DFT results

Task: estimate the r2SCAN result for orthorhombic Cu2ZnSiTe2S2 (Fmm2, #42) (temperature: 300).
Answer: lattice thermal conductivity κ_L in the c direction at 300 K from the phonon BTE with the r2SCAN functional 4.33 W m⁻¹ K⁻¹

Task: estimate the Boltzmann equation in the hybrid HSE06 result for monoclinic TlNbO4 (P2/c, #13).
Answer: coherence fraction κ_C/κ_L at 300 K (HSE06, BTE) 8.83 %, ratio of κ_L along the most conductive direction to that along the least conductive at 300 K (Boltzmann transport, HSE06) 2.17, lattice thermal conductivity along the least conductive direction at 300 K (BTE, HSE06) 3.04 W m⁻¹ K⁻¹, average phonon linewidth as a percentage of frequency at 300 K from a BTE calculation at the HSE06 level 2.54 %, mean phonon thermal conductivity at 300 K from Boltzmann transport with the HSE06 hybrid functional 4.82 W m⁻¹ K⁻¹ and average lattice thermal conductivity at 300 K for a grain size of 20 nm (HSE06) 2.75 W m⁻¹ K⁻¹

Task: estimate the r2SCAN+U+rVV10 result for the (011) facet of monoclinic CsTlMnCl4 (P21/m, #11).
Answer: surface energy 0.20 J/m²

Q: What does r2SCAN+rVV10 give for rhombohedral CaNi3 (R-3m, #166) (remark: the magnetic order is undecided)?
A: The largest local moment is 0.50 μB, the saturation magnetisation μ_0M_s is 0.21 T, the absolute value of the spin polarization at E_F is 52 % and the min(E_non-FM) − E_FM is 2 meV per magnetic atom.

Q: What does r2SCAN give for the (10-11) facet of rhombohedral Sc3Fe7B2 (R-3m, #166)?
A: The electron work function is 3.37 eV.

Task: estimate the r2SCAN result for triclinic NaCa3MgFeSi4O14 (P1, #1).
Answer: shear modulus G 35 GPa and elastic modulus 92 GPa

Task: estimate the r2SCAN+rVV10 result for HgZnSeS (R3m).
Answer: bulk elastic modulus 65 GPa

Task: estimate the r2SCAN result for the (0001) facet of rhombohedral Zr3VFe8 (R3m, #160).
Answer: surface energy 2.36 J/m²

Task: estimate the r2SCAN result for the (001) facet of orthorhombic Sr2Ag5Cd5 (Pmmm, #47).
Answer: surface energy 0.70 J/m²

Q: What does HSE06 give for orthorhombic ScAl3N4 (Pmn21, #31)?
A: The heat of formation is -1.54 eV per atom.

Q: What does time-dependent r2SCAN give for monoclinic La5Ir2O12 (C2/m, #12)?
A: The main EELS peak energy (TDDFT) is 31.2 eV.

Q: What does r2SCAN give for orthorhombic Sc6Ru5 (Immm, #71)?
A: The calculated density is 6.62 g/cm3, the decomposition energy ΔE_d (compound minus competing phases) is 68 meV/atom, the cohesive energy per atom is 5.55 eV per atom and the N(E_F) is 0.60 per eV per atom.

Task: estimate the a learned potential, harmonic, on a structure that the potential relaxed and DFT didn't result for rhombohedral Ti5Si (R32, #155) (element: Ti).
Answer: frequency of the softest zone-centre optic mode with a machine-learning interatomic potential (negative when imaginary) 136 cm-1, ω_max(Γ) (MLIP, no LO-TO splitting) 379 cm-1, lowest cell-doubling zone-boundary phonon frequency (MLIP, imaginary modes shown as negative) 94 cm-1, largest imaginary phonon frequency from a machine-learning potential (given as negative, 0 if none) 0 cm-1, upper limit of the phonon spectrum predicted by an ML potential 379 cm-1 and average phonon frequency from a machine-learning interatomic potential 227 cm-1

Task: estimate the r2SCAN+rVV10 result for Sm3WO6Cl3 (P63/m).
Answer: volume per atom 14.7 Å^3/atom

Q: What does r2SCAN+U give for monoclinic nickel tungsten oxide (P2/c, #13) (remark: without scattering by spins)?
A: The BTE-calculated LTC along the a axis at 300 K using r2SCAN+U is 8.43 W m⁻¹ K⁻¹, the κ_lat,b (300 K, BTE, r²SCAN+U) is 6.88 W m⁻¹ K⁻¹, the lattice thermal conductivity along the c axis at 300 K (BTE, r2SCAN+U) is 12.35 W m⁻¹ K⁻¹, the maximum directional κ_L at 300 K from the r2SCAN+U phonon Boltzmann transport equation is 12.35 W m⁻¹ K⁻¹ and the orientation-averaged κ_ph at 300 K with all elements monoisotopic (Boltzmann transport, r2SCAN with a Hubbard U correction) is 9.30 W m⁻¹ K⁻¹.

Task: estimate the r2SCAN result for orthorhombic Cu3NiO6 (Cmmm, #65) (remark: the magnetic order is undecided).
Answer: largest local moment 0.95 μB, saturation magnetisation μ_0M_s 0.26 T, absolute value of the spin polarization at E_F 7 % and min(E_non-FM) − E_FM -2 meV per magnetic atom